Relaxed structures from a DFT study of Be on Al's site at the Al core of the 90° Shockley partial in AlAs (F-43m)

They can include metastable forms and reference structures, such as a clean host or a free molecule. Learned potentials proposed many of the starting structures, and made any amorphous part.

The defect in the dipole's cell (Al287As288Be, charge +3), relaxed in r2SCAN:
576
Lattice="19.6482 -19.728 0.0167 22.0094 19.728 -0.0284 0 0 16.0645" pbc="T T T"
As 20.436 -16.857 0.02
Al 22.725 -16.018 0.031
As 15.682 -13.565 0.015
As 22.628 -13.56 0.016
Al 18.006 -12.74 0.013
Al 24.908 -12.688 0.013
As 10.99 -10.278 0.026
Al 29.542 -6.21 0.014
Al 8.622 -6.135 0.023
As 8.547 -3.661 0.03
As 29.61 -3.745 0.009
Al 3.822 -2.87 0.023
Al 1.118 0.417 0.027
As 35.479 2.826 0.01
As 7.623 2.884 0.006
Al 37.804 3.701 -0.009
As 30.65 6.111 0.037
As 16.73 6.169 -0.01
As 23.632 6.173 -0.012
Al 19.037 6.987 -0.014
Al 25.966 6.988 -0.001
Al 32.989 6.958 0.005
As 12.159 9.43 -0.014
As 19.061 9.439 -0.003
As 26.003 9.453 -0.002
Al 14.462 10.225 0.02
Al 21.365 10.276 -0.01
Al 28.331 10.274 0.013
As 21.328 12.736 -0.011
As 28.311 12.747 -0.001
Al 16.729 13.484 -0.008
Al 23.636 13.562 -0.01
As 23.524 16.023 -0.019
Al 18.895 16.827 -0.022
As 3.468 -0.42 0.098
Al 8.006 0.428 0.092
Al 30.635 3.629 0.094
As 14.436 12.667 0.067
Al 31.929 -3.019 0.225
As 32.485 -0.612 0.742
As 34.787 -0.62 1.749
As 15.06 -0.361 1.83
Al 11.067 0.667 1.847
As 12.261 -3.605 1.893
Al 14.68 -2.811 1.929
As 28.848 -0.472 1.93
As 22.029 -0.415 1.948
Al 17.433 0.414 1.946
Al 24.379 0.432 1.913
As 16.984 -16.849 2.02
Al 19.293 -16.016 2.028
As 19.174 -13.56 2.021
As 26.059 -13.517 2.004
Al 14.479 -12.774 2.024
Al 21.48 -12.735 2.022
As 14.477 -10.29 2.018
As 21.45 -10.276 2.01
As 28.332 -10.251 1.998
Al 16.814 -9.464 2.012
Al 30.651 -9.511 2.003
Al 9.827 -9.422 2.037
Al 23.753 -9.442 2.011
As 30.647 -7.083 2.008
As 16.863 -6.991 2.003
As 23.788 -6.986 1.999
As 9.842 -6.924 2.028
Al 19.201 -6.173 1.998
Al 26.096 -6.173 2
Al 12.19 -6.1 1.967
As 5.047 -3.671 2.036
As 19.338 -3.709 1.988
As 26.196 -3.713 1.988
Al 35.158 -3.051 2.014
Al 21.679 -2.865 1.982
Al 28.506 -2.931 2.006
Al 39.339 0.429 1.979
As 4.227 2.87 2.017
As 17.74 2.863 1.972
As 24.689 2.88 1.977
As 10.933 3.048 1.984
Al 34.2 3.578 2.021
Al 20.058 3.704 1.979
Al 27.06 3.681 1.993
Al 6.474 3.77 1.988
Al 13.275 3.762 1.958
As 27.138 6.148 2.003
As 34.149 6.074 2.005
As 13.29 6.196 1.985
As 20.17 6.159 1.993
Al 8.691 7.048 1.966
Al 15.599 6.986 1.996
Al 22.485 7 1.996
Al 29.485 6.953 2.048
As 15.611 9.425 2.021
As 29.513 9.44 2.022
As 22.522 9.46 2
Al 17.91 10.25 2.005
Al 24.842 10.287 2.004
As 17.873 12.702 2.009
As 24.818 12.753 2
Al 20.164 13.545 1.998
Al 27.138 13.586 2.008
As 20.05 16.004 1.987
Al 22.337 16.847 1.989
As 22.019 19.303 2.004
Al 32.939 -6.305 2.117
Al 7.367 -2.804 2.069
Al 4.664 0.432 2.079
As 7.073 -0.343 2.213
As 31.765 2.78 2.15
As 32.897 -3.871 2.261
Al 31.081 0.411 2.47
As 11.824 -0.438 3.866
As 38.131 -0.427 3.925
Al 27.701 0.417 3.888
Al 35.748 0.413 3.887
Al 14.114 0.464 3.901
As 20.45 -16.855 4.035
Al 22.742 -16.02 4.044
As 15.679 -13.572 4.027
As 22.628 -13.567 4.031
Al 18.004 -12.745 4.027
Al 24.917 -12.73 4.026
As 10.992 -10.286 4.038
As 17.98 -10.282 4.018
As 24.883 -10.283 4.016
Al 20.301 -9.459 4.016
Al 27.18 -9.476 4.009
Al 13.318 -9.424 4.019
As 20.345 -6.997 4.005
As 27.185 -7.041 4.008
As 13.343 -6.928 4.001
Al 29.503 -6.335 4.016
Al 22.661 -6.162 4.005
Al 15.699 -6.139 3.995
Al 8.682 -6.048 4.04
As 29.495 -3.917 3.998
As 36.294 -3.775 4.044
As 15.801 -3.658 3.97
As 22.788 -3.702 3.992
Al 3.809 -2.874 4.035
Al 18.193 -2.875 3.986
Al 25.107 -2.873 3.992
Al 11.165 -2.846 3.956
As 18.552 -0.427 3.956
As 25.395 -0.418 3.96
Al 1.156 0.423 4.019
Al 20.911 0.424 3.963
As 28.21 2.839 4.024
As 14.338 2.897 3.973
As 21.191 2.875 3.985
As 35.457 2.854 4.009
As 7.549 3.018 4.028
Al 16.649 3.712 3.978
Al 23.531 3.712 3.985
Al 37.799 3.694 3.992
Al 9.804 3.88 4.019
As 16.723 6.159 4.004
As 23.641 6.174 3.999
As 9.842 6.295 3.977
Al 32.99 6.948 4.02
Al 12.156 7.026 3.987
Al 19.033 6.983 3.999
Al 25.975 6.997 4.007
As 19.058 9.434 4.008
As 12.155 9.455 4.004
As 26.02 9.469 4.009
Al 14.47 10.214 4.035
Al 21.363 10.273 4.007
Al 28.352 10.305 4.022
As 21.325 12.731 4.006
As 28.36 12.796 4.012
Al 16.73 13.498 4.026
Al 23.632 13.558 4.006
As 23.516 16.018 3.998
Al 18.891 16.848 3.986
As 8.707 -3.522 4.051
As 3.499 -0.417 4.057
Al 30.622 3.622 4.147
As 30.646 6.104 4.08
As 14.454 12.645 4.083
Al 31.707 -3.044 4.263
Al 8.043 0.63 4.322
As 31.19 -0.626 4.797
Al 10.366 0.693 5.464
As 28.876 -0.619 5.769
As 34.816 -0.485 5.926
Al 39.316 0.418 5.943
Al 13.235 3.788 5.938
As 16.964 -16.857 6.03
Al 19.282 -16.027 6.04
As 19.165 -13.568 6.038
Al 14.514 -12.734 6.036
Al 21.474 -12.744 6.038
As 14.493 -10.261 6.024
As 21.443 -10.285 6.027
As 28.334 -10.246 6.023
Al 23.746 -9.454 6.022
Al 30.651 -9.497 6.035
Al 9.829 -9.426 6.046
Al 16.825 -9.446 6.021
As 30.647 -7.062 6.044
As 16.865 -6.976 6.001
As 23.775 -7.002 6.015
As 9.843 -6.926 6.045
Al 19.204 -6.169 6.009
Al 26.083 -6.205 6.017
Al 12.189 -6.102 6.031
As 26.159 -3.755 6.009
As 5.023 -3.704 6.036
As 19.337 -3.705 5.991
As 12.252 -3.598 6.043
Al 28.47 -3.039 5.996
Al 14.675 -2.89 6.019
Al 21.679 -2.865 5.998
Al 35.134 -2.948 6.033
Al 7.335 -2.838 6.048
As 15.105 -0.435 5.953
As 22.002 -0.414 5.986
Al 17.488 0.419 5.978
Al 24.337 0.443 5.981
As 4.218 2.875 6.047
As 17.738 2.868 5.997
As 24.667 2.888 6.002
As 10.959 3.008 5.968
Al 20.068 3.705 5.997
Al 27.027 3.703 6.008
As 13.29 6.213 5.994
As 20.168 6.16 6.008
As 27.127 6.165 6.022
As 34.197 6.154 6.027
Al 15.601 6.992 6.01
Al 22.487 6.993 6.008
Al 8.694 7.051 6
As 15.613 9.429 6.043
As 22.52 9.453 6.014
As 29.509 9.456 6.037
Al 17.917 10.243 6.018
Al 24.84 10.275 6.017
As 17.885 12.69 6.022
As 24.809 12.739 6.013
Al 20.169 13.553 6.012
Al 27.128 13.563 6.016
As 20.051 16.016 5.997
Al 22.34 16.855 6.004
As 22.028 19.314 5.988
As 26.058 -13.511 6.052
Al 32.949 -6.297 6.102
Al 4.527 0.423 6.11
Al 34.278 3.689 6.052
Al 6.469 3.776 6.054
Al 29.472 6.975 6.063
As 32.915 -3.859 6.19
As 6.833 -0.422 6.178
As 31.945 2.83 6.17
Al 32.6 0.452 6.484
As 10.488 -0.349 7.816
As 25.549 -0.414 7.929
Al 27.939 0.421 7.901
Al 35.973 0.394 7.887
As 15.682 -13.564 8.047
As 22.629 -13.559 8.048
Al 18.005 -12.738 8.046
Al 24.909 -12.688 8.044
As 17.977 -10.271 8.035
As 24.896 -10.243 8.034
Al 20.3 -9.455 8.034
Al 13.324 -9.449 8.037
Al 27.2 -9.432 8.028
As 13.367 -6.968 8.019
As 20.342 -6.99 8.022
As 27.229 -6.984 8.028
Al 15.719 -6.176 8.021
Al 22.661 -6.16 8.022
Al 29.543 -6.213 8.046
As 36.287 -3.798 8.021
As 15.854 -3.706 8.006
As 22.793 -3.695 8.009
As 29.611 -3.747 8.041
Al 18.222 -2.887 8.007
Al 25.117 -2.86 8.009
Al 10.883 -2.822 7.99
As 18.564 -0.435 7.991
As 38.281 -0.437 7.982
Al 20.9 0.426 7.992
Al 14.457 0.652 7.975
As 35.479 2.826 8.042
As 7.622 2.89 8.038
As 21.189 2.875 8.007
As 28.238 2.86 7.995
As 14.318 3.026 7.999
Al 23.526 3.718 8.011
Al 37.804 3.702 8.023
Al 9.835 3.832 7.965
Al 16.677 3.755 8.008
As 16.732 6.188 8.022
As 23.633 6.175 8.021
As 9.845 6.254 8.001
Al 12.154 7.008 8.006
Al 19.046 6.996 8.019
Al 25.967 6.989 8.031
Al 32.989 6.957 8.038
As 12.158 9.435 8.019
As 19.063 9.446 8.029
As 26.004 9.455 8.03
Al 21.368 10.279 8.023
Al 28.333 10.276 8.045
As 21.33 12.739 8.022
As 28.314 12.75 8.032
Al 16.729 13.484 8.024
Al 23.638 13.564 8.022
As 23.526 16.024 8.014
Al 18.895 16.827 8.01
As 20.438 -16.856 8.052
Al 22.727 -16.017 8.062
As 10.989 -10.279 8.058
Al 8.626 -6.133 8.055
As 8.553 -3.656 8.062
Al 3.825 -2.868 8.055
As 3.471 -0.418 8.131
Al 1.119 0.419 8.06
Al 8.022 0.441 8.123
Al 30.635 3.628 8.126
As 30.649 6.11 8.069
Al 14.463 10.227 8.053
As 14.436 12.668 8.1
Al 31.929 -3.02 8.257
As 32.485 -0.612 8.774
As 34.787 -0.62 9.781
As 12.249 -3.615 9.937
Al 24.378 0.432 9.946
Al 11.027 0.665 9.924
As 26.059 -13.514 10.036
As 21.451 -10.276 10.042
As 28.332 -10.249 10.031
Al 16.813 -9.461 10.046
Al 30.653 -9.513 10.04
Al 23.754 -9.442 10.043
As 30.648 -7.084 10.042
As 16.86 -6.987 10.041
As 23.789 -6.986 10.031
Al 19.2 -6.174 10.031
Al 26.096 -6.174 10.032
Al 12.188 -6.112 10.005
As 19.337 -3.709 10.023
As 26.196 -3.714 10.019
Al 35.158 -3.051 10.047
Al 14.67 -2.884 9.986
Al 21.679 -2.866 10.015
Al 28.506 -2.932 10.038
As 28.848 -0.473 9.962
As 15.107 -0.425 10.011
As 22.025 -0.415 9.985
Al 17.487 0.423 9.998
Al 39.339 0.429 10.01
As 4.229 2.872 10.049
As 17.74 2.871 10.014
As 24.688 2.88 10.01
As 10.908 3.048 10.023
Al 20.067 3.708 10.015
Al 27.06 3.681 10.025
Al 6.474 3.774 10.025
As 27.137 6.148 10.035
As 34.149 6.075 10.037
As 13.282 6.218 10.027
As 20.17 6.163 10.027
Al 15.6 6.988 10.039
Al 22.487 7.001 10.029
Al 8.691 7.051 10.004
As 22.523 9.462 10.032
Al 17.911 10.252 10.039
Al 24.843 10.288 10.036
As 17.873 12.703 10.042
As 24.82 12.755 10.033
Al 20.165 13.546 10.031
Al 27.141 13.589 10.041
As 20.05 16.004 10.019
Al 22.337 16.847 10.021
As 22.018 19.303 10.034
As 16.984 -16.848 10.051
Al 19.294 -16.016 10.06
As 19.174 -13.559 10.053
Al 14.478 -12.774 10.056
Al 21.481 -12.734 10.054
As 14.477 -10.289 10.051
Al 9.826 -9.425 10.07
As 9.839 -6.926 10.062
Al 32.94 -6.305 10.15
As 5.051 -3.668 10.068
Al 7.373 -2.802 10.103
Al 4.672 0.435 10.108
Al 34.2 3.578 10.053
Al 13.231 3.794 10.057
Al 29.485 6.952 10.08
As 15.61 9.426 10.055
As 29.512 9.439 10.054
As 7.09 -0.338 10.242
As 31.765 2.78 10.182
As 32.898 -3.872 10.294
Al 31.08 0.41 10.502
As 11.821 -0.444 11.918
Al 27.701 0.416 11.919
Al 35.748 0.413 11.919
As 24.883 -10.283 12.049
Al 20.301 -9.459 12.048
Al 27.18 -9.476 12.043
As 20.345 -6.997 12.037
As 27.185 -7.041 12.041
As 13.343 -6.928 12.039
Al 29.503 -6.335 12.049
Al 22.661 -6.162 12.037
Al 15.699 -6.138 12.041
As 29.495 -3.917 12.03
As 15.8 -3.657 12.035
As 22.788 -3.703 12.025
Al 18.192 -2.875 12.023
Al 25.107 -2.873 12.024
Al 11.164 -2.849 12.009
As 18.551 -0.427 12.019
As 25.395 -0.418 11.992
As 38.131 -0.427 11.957
Al 1.156 0.423 12.048
Al 20.91 0.425 12.004
As 14.335 2.895 12.017
As 21.19 2.875 12.022
As 35.457 2.854 12.041
Al 16.646 3.711 12.032
Al 23.531 3.712 12.019
Al 37.799 3.694 12.024
As 16.722 6.158 12.041
As 23.641 6.173 12.032
As 9.84 6.298 12.015
Al 12.156 7.024 12.045
Al 19.032 6.982 12.036
Al 25.975 6.997 12.039
As 19.058 9.433 12.042
As 12.155 9.454 12.044
As 26.02 9.469 12.042
Al 21.362 10.272 12.041
As 21.325 12.731 12.038
As 28.359 12.796 12.045
Al 23.632 13.558 12.038
As 23.516 16.018 12.03
Al 18.891 16.848 12.018
As 20.45 -16.855 12.067
Al 22.742 -16.02 12.077
As 15.679 -13.572 12.059
As 22.629 -13.567 12.063
Al 18.004 -12.745 12.058
Al 24.917 -12.73 12.06
As 10.992 -10.286 12.071
As 17.98 -10.282 12.05
Al 13.318 -9.425 12.054
Al 8.681 -6.049 12.076
As 36.294 -3.775 12.077
As 8.706 -3.523 12.086
Al 3.81 -2.874 12.067
As 3.5 -0.416 12.083
Al 14.107 0.462 12.067
As 28.21 2.839 12.056
As 7.545 3.021 12.064
Al 9.799 3.885 12.071
As 30.646 6.104 12.113
Al 32.99 6.948 12.052
Al 14.469 10.214 12.072
Al 28.352 10.305 12.055
As 14.454 12.644 12.116
Al 16.73 13.497 12.059
Al 30.622 3.622 12.179
Al 31.707 -3.044 12.295
Al 8.049 0.636 12.361
As 31.19 -0.625 12.829
Al 10.365 0.688 13.523
As 28.877 -0.619 13.8
As 16.868 -6.979 14.039
As 23.775 -7.002 14.047
Al 19.205 -6.167 14.042
Al 26.083 -6.204 14.049
As 26.159 -3.755 14.041
As 19.339 -3.705 14.026
Al 28.47 -3.038 14.028
Al 21.679 -2.865 14.031
As 34.817 -0.484 13.958
As 22.005 -0.414 14.022
Al 17.428 0.409 14.03
Al 24.338 0.443 14.014
Al 39.317 0.418 13.974
As 17.736 2.86 14.039
As 24.668 2.888 14.035
As 10.97 3.005 14.001
Al 13.27 3.744 14.037
Al 20.057 3.701 14.033
Al 27.027 3.703 14.04
As 13.295 6.183 14.037
As 20.167 6.157 14.041
Al 22.485 6.992 14.041
Al 8.693 7.051 14.038
As 22.519 9.451 14.047
Al 24.838 10.274 14.05
As 24.807 12.737 14.045
Al 20.168 13.552 14.044
Al 27.126 13.562 14.049
As 20.051 16.015 14.029
Al 22.34 16.854 14.036
As 22.03 19.314 14.018
As 16.964 -16.858 14.062
Al 19.281 -16.028 14.071
As 19.166 -13.569 14.069
As 26.057 -13.512 14.086
Al 14.514 -12.735 14.068
Al 21.474 -12.744 14.07
As 14.494 -10.262 14.057
As 21.443 -10.286 14.059
As 28.333 -10.246 14.057
Al 23.746 -9.454 14.054
Al 30.65 -9.495 14.071
Al 9.829 -9.424 14.079
Al 16.826 -9.448 14.055
As 30.646 -7.061 14.077
As 9.846 -6.925 14.079
Al 32.949 -6.297 14.135
Al 12.193 -6.092 14.068
As 5.02 -3.706 14.068
As 12.264 -3.59 14.085
Al 35.134 -2.948 14.066
Al 7.33 -2.838 14.082
Al 14.684 -2.813 14.076
As 15.051 -0.365 14.138
Al 4.521 0.421 14.138
As 4.216 2.874 14.081
Al 34.279 3.689 14.084
Al 6.467 3.775 14.093
As 27.128 6.165 14.054
As 34.198 6.154 14.059
Al 15.596 6.986 14.053
Al 29.473 6.976 14.096
As 15.612 9.424 14.076
As 29.51 9.457 14.069
Al 17.915 10.241 14.052
As 17.885 12.688 14.055
As 32.915 -3.859 14.223
As 6.822 -0.422 14.203
As 31.945 2.83 14.202
Al 32.601 0.452 14.516
As 10.428 -0.362 15.845
Al 27.94 0.422 15.933
Al 35.974 0.393 15.92
As 15.857 -3.703 16.038
As 22.793 -3.696 16.041
Al 18.218 -2.878 16.039
Al 25.117 -2.859 16.041
Al 10.875 -2.822 16.019
As 18.563 -0.431 16.023
As 25.551 -0.414 15.961
As 38.283 -0.437 16.014
Al 20.891 0.425 16.024
Be 14.569 0.679 16.013
As 14.34 2.854 16.031
As 21.188 2.873 16.039
As 28.239 2.86 16.027
Al 16.625 3.728 16.039
Al 23.523 3.717 16.043
Al 9.841 3.822 15.997
As 9.847 6.247 16.033
Al 12.159 7 16.038
As 17.979 -10.275 16.067
As 24.894 -10.243 16.067
Al 20.3 -9.455 16.066
Al 13.325 -9.447 16.07
Al 27.198 -9.431 16.061
As 13.37 -6.967 16.052
As 20.343 -6.991 16.054
As 27.228 -6.983 16.061
Al 15.72 -6.167 16.053
Al 22.661 -6.16 16.054
As 36.287 -3.798 16.054
